First-principles data

* MoCu2Ag intermetallic in P4/mmm, tetragonal, on the lattice of MoPt2Ag: r2SCAN meta-GGA ρλ along the c-axis 20.73 10⁻¹⁶ Ω m²